DFT results

When one Xe atom in amorphous-phase GeS2 (at one cell's bottleneck, centred 1.48 Å from the nearest atom of the undisturbed glass, closest contact Xe to S 3.29 Å) is calculated with r²SCAN on r²SCAN+rVV10 geometries (remark: not checked against measurements; a learned potential made the glass; the barrier is only a lower bound for its path; the top is approximate, as no saddle converged), the barrier to permeation (highest point of the easiest path through the glass, relative to the free gas) is 1.54 eV and the barrier to diffusion (highest point of the easiest path through the glass, relative to the lowest site) is 1.31 eV. When one N2 molecule in amorphous-phase CaMgSi2O6 is calculated with r²SCAN+rVV10 (remark: not checked against measurements; a learned potential made the glass; in some cells a lower path may be missing), the barrier to permeation (highest point of the easiest path through the glass, relative to the free gas, median over 5 cells) is 1.92 eV, the barrier to permeation with zero-point energy (highest point of the easiest path through the glass, relative to the free gas, median over 5 cells) is 1.99 eV, the barrier to diffusion (highest point of the easiest path through the glass, relative to the lowest site, median over 5 cells) is 2.03 eV and the barrier to diffusion with zero-point energy (highest point of the easiest path through the glass, relative to the lowest site, median over 5 cells) is 2.04 eV. We ran PBE0-D3(BJ) on r²SCAN+rVV10 geometries on one Ar atom in amorphous-phase SnO2 (at one cell's bottleneck, in a ring of 5 Sn and 5 O atoms, centred 1.46 Å from the nearest atom of the undisturbed glass, closest contact Ar to O 2.46 Å) (remark: not checked against measurements; a learned potential made the glass; bonds of the glass change) and found that its barrier to permeation (highest point of the easiest path through the glass, relative to the free gas) is 4.00 eV and its barrier to diffusion (highest point of the easiest path through the glass, relative to the lowest site) is 2.86 eV.